Simulation summary

Al/Mg(0001) (single adatom, B step, triangular microfacet) by r²SCAN+rVV10 (remark: this method missed its lab check on metal adatoms; the adatom is metastable, as it's lower once it enters or rearranges the surface) => adatom adsorption energy at the lower step edge, referenced to the isolated atom (negative if bound) -3.168 eV
a single In adatom at a close-packed step of Ni(100) by RPBE (remark: the same calculation in r2SCAN+rVV10 missed its lab check on metal adatoms) => adatom adsorption energy at the lower step edge, referenced to the isolated atom (negative if bound) -3.150 eV
single Zn adatom at a close-packed step on vicinal V(110) by RPBE (remark: the same calculation in r2SCAN+rVV10 missed its lab check on metal adatoms; the program warned about an electronic state) => adatom adsorption energy at the lower step edge, referenced to the isolated atom (negative if bound) -1.438 eV
lone Ru adatom at an A step (square microfacet) of Ru(0001), with Co at every third step-edge site by r²SCAN+rVV10 (remark: this method missed its lab check on metal adatoms; the program warned about an electronic state; functionals disagree on its spin; the added element's arrangement is assumed) => adatom adsorption energy at the lower step edge, referenced to the isolated atom (negative if bound) -6.331 eV
single adatom of Fe at a step of type A (square microfacet) on Pt(111) by r²SCAN+rVV10 (remark: this method missed its lab check on metal adatoms; the slab's magnetism may be an artefact) => adatom adsorption energy at the lower step edge, referenced to the isolated atom (negative if bound) -5.618 eV
Ru/Hf(0001) (single adatom, B step, triangular microfacet) by PBEsol (remark: the same calculation in r2SCAN+rVV10 missed its lab check on metal adatoms; the adatom is metastable, as it's lower once it enters or rearranges the surface) => adatom adsorption energy at the lower step edge, referenced to the isolated atom (negative if bound) -8.417 eV
a single Cr adatom at an A step (with a square microfacet) of Al(111) by PBEsol (remark: the same calculation in r2SCAN+rVV10 missed its lab check on metal adatoms) => adatom adsorption energy at the lower step edge, referenced to the isolated atom (negative if bound) -3.295 eV
a single Hf adatom at a close-packed step of Ta(110) by PBEsol (remark: the same calculation in r2SCAN+rVV10 missed its lab check on metal adatoms) => adatom adsorption energy at the lower step edge, referenced to the isolated atom (negative if bound) -7.384 eV
Zn/Ag(111) (single adatom, B step, triangular microfacet) by PBEsol (remark: the same calculation in r2SCAN+rVV10 missed its lab check on metal adatoms) => adatom adsorption energy at the lower step edge, referenced to the isolated atom (negative if bound) -1.687 eV
a single Mo adatom at a close-packed step of Nb(110) by PBEsol (remark: the same calculation in r2SCAN+rVV10 missed its lab check on metal adatoms; the adatom is metastable, as it's lower once it enters or rearranges the surface) => adatom adsorption energy at the lower step edge, referenced to the isolated atom (negative if bound) -6.377 eV
single adatom of Mo at a step of type A (square microfacet) on Zr(0001) by PBEsol (remark: the same calculation in r2SCAN+rVV10 missed its lab check on metal adatoms) => adatom adsorption energy at the lower step edge, referenced to the isolated atom (negative if bound) -6.419 eV
a single Sn adatom at an A step (with a square microfacet) of Cu(111) by PBEsol (remark: the same calculation in r2SCAN+rVV10 missed its lab check on metal adatoms) => adatom adsorption energy at the lower step edge, referenced to the isolated atom (negative if bound) -4.632 eV
single Hf adatom at a close-packed step on vicinal Au(100) by r²SCAN+rVV10 (remark: this method missed its lab check on metal adatoms; the adatom is metastable, as it's lower once it enters or rearranges the surface) => adatom adsorption energy at the lower step edge, referenced to the isolated atom (negative if bound) -6.489 eV
single adatom of Rh at a step of type A (square microfacet) on Pd(111) by RPBE (remark: the same calculation in r2SCAN+rVV10 missed its lab check on metal adatoms; the adatom is metastable, as it's lower once it enters or rearranges the surface; the slab's magnetism may be an artefact) => adatom adsorption energy at the lower step edge, referenced to the isolated atom (negative if bound) -3.950 eV
a single Ag adatom at a B step (with a triangular microfacet) of Ir(111) by RPBE (remark: the same calculation in r2SCAN+rVV10 missed its lab check on metal adatoms) => adatom adsorption energy at the lower step edge, referenced to the isolated atom (negative if bound) -2.396 eV
single adatom of Cr at a step of type A (square microfacet) on Co(0001) by RPBE (remark: the same calculation in r2SCAN+rVV10 missed its lab check on metal adatoms; functionals disagree on its spin) => adatom adsorption energy at the lower step edge, referenced to the isolated atom (negative if bound) -3.062 eV